First-principles data

r2SCAN ΔSCF on r2SCAN+rVV10 geometries run on α-cristobalite SiO₂(101) slab with single (Q3) silanols at a coverage of 4.9 nm⁻², surface Si atom (bonded to 3 O, and to F of the adsorbate; 1.4 Å below the adsorbate-free surface's top heavy atom) beside reacted F2 (split into F (on Si) and FHO (with OH from the slab, with no bond to the surface)), coverage 0.61 per nm² (remark: its lab check passed, but had no case like this; other products may be lower) finished: Si 2p3/2 binding energy (referenced to the vacuum level of the adsorbate-free surface, calibrated to one measured line) = 109.07 eV, binding energy offset of the silicon 2p3/2 photoemission peak from the substrate's own peak = 0.42 eV, initial-state part of BE(Si 2p3/2) − BE(substrate Si 2p3/2) = 0.17 eV, core-hole screening contribution to the Si 2p3/2 BE shift relative to the substrate signal = 0.25 eV
r2SCAN ΔSCF on r2SCAN+rVV10 geometries run on a-Al₂O₃ (7.2 OH/nm²), Si atom (bonded to 3 Cl and Si) of intact adsorbed Si2Cl6, coverage 0.90 per nm² (remark: its lab check passed, but had no case like this; one small patch, and a learned potential made the glass; the surface is metastable, as it has a lower form; a bond of the surface opens) finished: Si 2p3/2 binding energy (referenced to the vacuum level of the adsorbate-free surface, calibrated to one measured line) = 107.61 eV
r2SCAN ΔSCF on r2SCAN+rVV10 geometries run on bare a-InGaZnO₄, Si atom (bonded to 3 H and N; Si-N 1.74 Å) of intact adsorbed trisilylamine, coverage 0.86 per nm² (remark: its lab check passed, but had no case like this; one small patch, and a learned potential made the glass; at best metastable, as a reacted form is lower) finished: Si 2p3/2 binding energy (referenced to the vacuum level of the adsorbate-free surface, calibrated to one measured line) = 106.98 eV
PBEsol ΔSCF on r2SCAN+rVV10 geometries run on bare NiSi (010) substrate (Pnma axes, b < a, c), surface Si atom (bonded to 4 Ni and Si, and to C of the adsorbate; level with the adsorbate-free surface's top heavy atom; one of 2 alike) beside reacted hexafluorobutadiene (split into C4F5 (on Ni and Si) and F (on Si)), coverage 0.89 per nm² (remark: its lab check passed, but had no case like this; the thin slab distorts; the surface is metastable, as it has a lower form; other products may be lower) finished: EB(Si 2p3/2) (EF = 0, calibrated to one experimental line) = 99.30 eV, binding energy offset of the silicon 2p3/2 photoemission peak from the substrate's own peak = -0.47 eV
HSE06 ΔSCF on r2SCAN+rVV10 geometries run on Si(100)-(2×1) with every dimer capped by one OH and one H, the OH groups aligned on one side of the row, surface Si atom (bonded to H and 2 Si, and to Sn of the adsorbate; 1.5 Å below the adsorbate-free surface's top heavy atom) beside reacted Sn(NMe2)4 (split into C6H19N3Sn (with H from the slab, on Si) and C2H6N (on Si)), coverage 0.85 per nm² (remark: its lab check passed, but had no case like this; other products may be lower) finished: Si 2p3/2 binding energy (referenced to the vacuum level of the adsorbate-free surface, calibrated to one measured line) = 104.47 eV, binding energy offset of the silicon 2p3/2 photoemission peak from the substrate's own peak = 0.79 eV
r2SCAN ΔSCF on r2SCAN+rVV10 geometries run on clean C54-TiSi₂(001), Si atom (in SiH2; bonded to 2 H, and to 2 Si and Ti of the surface) of reacted SiH2I2 (split into SiH2 (on Si and Ti) and 2 × I (on Ti)), coverage 0.64 per nm² (remark: its lab check passed, but had no case like this; the thin slab distorts; the surface is metastable, as it has a lower form; other products may be lower) finished: EB(Si 2p3/2) (EF = 0, calibrated to one experimental line) = 99.40 eV, binding energy offset of the silicon 2p3/2 photoemission peak from the substrate's own peak = 0.43 eV, initial-state part of BE(Si 2p3/2) − BE(substrate Si 2p3/2) = 0.22 eV, core-hole screening contribution to the Si 2p3/2 BE shift relative to the substrate signal = 0.21 eV
PBEsol ΔSCF on r2SCAN+rVV10 geometries run on clean CoSi₂(111) surface with Si–Co–Si trilayer termination, surface Si atom (bonded to 3 Co and 2 Si, and to O of the adsorbate; level with the adsorbate-free surface's top heavy atom) beside intact adsorbed N2O, coverage 0.91 per nm² (remark: its lab check passed, but had no case like this; at best metastable, as a reacted form is lower) finished: EB(Si 2p3/2) (EF = 0, calibrated to one experimental line) = 99.66 eV, binding energy offset of the silicon 2p3/2 photoemission peak from the substrate's own peak = 0.08 eV
RPBE ΔSCF on r2SCAN+rVV10 geometries run on pristine RuAl (110) facet, Si atom (in H4NSi3; bonded to H and N, and to 2 Ru and 2 Al of the surface) of reacted trisilylamine (split into H4NSi3 (on Al and Ru) and 5 × H (on Ru)), coverage 1.00 per nm² (remark: its lab check passed, but had no case like this; other products may be lower) finished: EB(Si 2p3/2) (EF = 0, calibrated to one experimental line) = 99.50 eV
HSE06 ΔSCF on r2SCAN+rVV10 geometries run on Si₀.₅Ge₀.₅(100) with every Si–Ge dimer saturated by OH (on Si) and H (on Ge), adjacent dimers in a row oppositely oriented, surface Si atom (bonded to 2 Si and Ge, and to O of the adsorbate; 2.5 Å below the adsorbate-free surface's top heavy atom) beside reacted O3 (split into 3 × O (on Si)), coverage 0.82 per nm² (remark: one random arrangement of the alloy; other products may be lower) finished: Si 2p3/2 binding energy (referenced to the vacuum level of the adsorbate-free surface, calibrated to one measured line) = 104.34 eV, binding energy offset of the silicon 2p3/2 photoemission peak from the substrate's own peak = 0.60 eV
PBEsol ΔSCF on r2SCAN+rVV10 geometries run on amorphous Si₃N₄ with areal densities of 4.3 × 10¹⁴ NH₂/cm² and 4.3 × 10¹⁴ NH/cm², surface Si atom (bonded to 4 N; 2.6 Å below the surface's top heavy atom; one of 12 alike) (remark: its lab check passed, but had no case like this; one small patch, and a learned potential made the glass; the surface is metastable, as it has a lower form) finished: Si 2p3/2 photoelectron peak position on a vacuum-referenced binding-energy scale calibrated with one experimental line = 105.26 eV, binding energy offset of the silicon 2p3/2 photoemission peak from the substrate's own peak = 0.15 eV
RPBE ΔSCF on r2SCAN+rVV10 geometries run on bare Mo(110), Si atom (in ClSi; bonded to Cl, and to 4 Mo of the surface) of reacted SiCl4 (split into ClSi (on Mo) and 3 × Cl (on Mo)), coverage 0.89 per nm² (remark: its lab check passed, but had no case like this; other products may be lower) finished: EB(Si 2p3/2) (EF = 0, calibrated to one experimental line) = 99.19 eV
HSE06 ΔSCF on r2SCAN+rVV10 geometries run on clean Ge(100)-p(2×2) with buckled dimers, Si atom (in H8NSi3; bonded to 3 H and N; Si-N 1.72 Å) of reacted trisilylamine (split into H8NSi3 (on Ge) and H (on Ge)), coverage 0.78 per nm² (remark: its lab check passed, but had no case like this; other products may be lower) finished: Si 2p3/2 binding energy (referenced to the vacuum level of the adsorbate-free surface, calibrated to one measured line) = 106.23 eV
RPBE ΔSCF on r2SCAN+rVV10 geometries run on gaseous (dimethylamino)trimethylsilane (SiMe3(NMe2)), Si atom (bonded to N and 3 C), isolated molecule finished: Si 2p3/2 photoelectron peak position on a vacuum-referenced binding-energy scale calibrated with one experimental line = 105.79 eV, Si 2p3/2 XPS peak shift in binding energy, referenced to Si with 4 bonded H neighbours in SiH₄ vapour = -1.31 eV